With PET-MAD-S 1.6 (machine-learned potential), we obtain for intermetallic Ti$_3$Ir$_2$RhIn$_3$ [P-62m] an atomic volume of 17 Å3/atom.

Calculations on GeBiGaTe$_4$ [C2/m] with HSE yield a calculated band-gap energy of 0.0 eV.

With GAM, we obtain for the intermetallic AgCu(001) surface [P2$_1$/m] (film thickness 6.0 Å) (remark: doubtful: it includes the strain energy of another functional's geometry) a surface energy σ of 1.0 J/m².

Calculations on intermetallic RhPt$_4$ [R-3m] with AM05 (remark: doubtful: it includes the strain energy of another functional's geometry) yield an E$_{form}$ of 0.0 eV per atom.

With r2SCAN+D3(BJ), we obtain for a neutral S-on-N antisite (site 2 of 3) in VS2N3Br2 [P-1] (32-atom cell) a total spin moment m$_s$ of the cell of 1 μ_B.

Calculations on the rubidium barium gold bromide Rb$_{13}$Ba$_2$Au$_5$Br$_{10}$ [P1] (near pair) with HSE (remark: doubtful: it includes the strain energy of another functional's geometry) yield a pair interaction energy (negative = attractive) of 0.207 eV.

Calculations on the H$_{\mathrm{i}}$[0] defect in B1 SrS (in the sulfur-rich limit, using a cell of 32 atoms) with r²SCAN yield a formation energy of 2.0 eV.

Calculations on the Br$_{\mathrm{C}}$ defect (5-fold site) in rhombohedral Al$_4$C$_3$ (1 in every 27 substituted) with PBEsol+D3(BJ) (remark: doubtful: it includes the strain energy of another functional's geometry) yield an energy of substitution of 4.4 eV.